Q: What does LC-ωPBE-D3(BJ)/SMD//B3LYP-D4 give for the aqueous reaction H2O2 + H16Ge10O2 (SMILES [OH][Ge]1([OH])[GeH]2[GeH2][GeH]3[GeH2][GeH]([GeH2]2)[GeH2][GeH]1[GeH2]3) → H2O + H16Ge10O3 (SMILES [OH][Ge]1([OH])[O][GeH]2[GeH2][GeH]3[GeH2][GeH]([GeH2]2)[GeH2][GeH]1[GeH2]3) (in pure water, 1 M undissociated molecules, continuum solvation only) (remark: checked against only a few measurements)?
A: The Gibbs free energy of reaction at 25 °C is -358.0 kJ/mol.

Task: estimate the PBE0-D3(BJ)/SMD//B3LYP-D4 result for the conversion of HF and SiF₃(AsH₂) to SiF₄ and AsH₃ in an aqueous medium (in pure water, 1 M undissociated molecules, continuum solvation only) (remark: checked against only a few measurements; the continuum hydrates HF too weakly).
Answer: Gibbs free energy of reaction at 25 °C -80.8 kJ/mol

Q: What does PBE0-D3(BJ)/SMD//B3LYP-D4 give for the reaction of Sn(OH)(CH₃)₂(OSn(OH)₂(CH₃)) with HCl in water to yield SnCl(OH)(CH₃)₂ and Sn(OH)₃(CH₃) (in pure water, 1 M undissociated molecules, continuum solvation only) (remark: checked against only a few measurements)?
A: The Gibbs free energy of reaction at 25 °C is -82.0 kJ/mol.

Task: estimate the ωB97M-V/C-PCM//B3LYP-D4 result for the conversion of Si(CH₃)₂(OSiH₃)(CH₂CH₃) and H₂O to Si(OH)(CH₃)₂(CH₂CH₃) and SiH₃(OH) in an aqueous medium (in pure water, 1 M undissociated molecules, continuum solvation only) (remark: checked against only a few measurements).
Answer: Gibbs free energy of reaction at 25 °C 9.0 kJ/mol

Task: estimate the DLPNO-CCSD(T)/CBS//B3LYP-D4 plus ωB97M-V/SMD solvation result for the conversion of Si(NH₂)₃(NHSiH₃) and H₂O₂ to NH₃ and Si(NH₂)₂(OOH)(NHSiH₃) in an aqueous medium (in pure water, 1 M undissociated molecules, continuum solvation only) (remark: checked against only a few measurements).
Answer: Gibbs free energy of reaction at 25 °C -35.7 kJ/mol

Q: What does PBE0-D3(BJ)/SMD//B3LYP-D4 give for the reaction HF + In(OH)₂(NHInF₂(H₂O))(H₂O) → In(OH)₂(NH₂)(H₂O) + InF₃(H₂O) in water (in pure water, 1 M undissociated molecules, continuum solvation only) (remark: checked against only a few measurements; the continuum hydrates HF too weakly)?
A: The Gibbs free energy of reaction at 25 °C is -13.8 kJ/mol.

Task: estimate the PBE0-D3(BJ)/SMD//B3LYP-D4 result for the aqueous reaction H2O2 + GeF(OH)(GeH3)2 → H2O + GeF(OH)(GeH3)(OGeH3) (undissociated molecules at 1 mol/L in pure water, no explicit solvent) (remark: checked against only a few measurements).
Answer: Gibbs free energy of reaction at 25 °C -359.4 kJ/mol

Task: estimate the ωB97M-V/SMD//B3LYP-D4 result for the conversion of SiH(CH₃)₃ and H₂O to Si(OH)(CH₃)₃ and H₂ in an aqueous medium (in pure water, 1 M undissociated molecules, continuum solvation only) (remark: checked against only a few measurements).
Answer: Gibbs free energy of reaction at 25 °C -78.4 kJ/mol and E_el(products) − E_el(reactants) -64.7 kJ/mol

Task: estimate the r2SCAN-D4/SMD//B3LYP-D4 result for the conversion of HCl and Cd(OH)(SH)(H₂O)₂ to H₂S and CdCl(OH)(H₂O)₂ in an aqueous medium (in pure water, 1 M undissociated molecules, continuum solvation only) (remark: checked against only a few measurements).
Answer: Gibbs free energy of reaction at 25 °C -43.5 kJ/mol

Q: What does PBE0-D3(BJ)/SMD//B3LYP-D4 give for the reaction SiF₃(Ge(GeH₃)₃) + H₂O = SiF₃(OH) + GeH(GeH₃)₃ (aqueous, as written) (in pure water, 1 M undissociated molecules, continuum solvation only) (remark: checked against only a few measurements)?
A: The Gibbs free energy of reaction at 25 °C is -74.9 kJ/mol.

Q: What does r2SCAN-D4/SMD//B3LYP-D4 give for the reaction of SnF₃(OSi(OH)₃) with H₂O₂ in water to yield SnF₃(OOH) and Si(OH)₄ (in pure water, 1 M undissociated molecules, continuum solvation only) (remark: checked against only a few measurements)?
A: The Gibbs free energy of reaction at 25 °C is 12.1 kJ/mol.

Task: estimate the LC-ωPBE-D3(BJ)/SMD//B3LYP-D4 result for the reaction of SiF₃(Si(GeH₃)(SiH₃)₂) with HF in water to yield SiF₄ and SiH(GeH₃)(SiH₃)₂ (in pure water, 1 M undissociated molecules, continuum solvation only) (remark: checked against only a few measurements; the continuum hydrates HF too weakly).
Answer: Gibbs free energy of reaction at 25 °C -99.7 kJ/mol